Simulation summary

Q: What does DFT-r2SCAN give for Bi16O25 [No. 121]?
A: The mean Bader basin volume V_Bader of Bi is 20.0 Å3 and the mean Bader basin volume V_Bader of O is 14.5 Å3.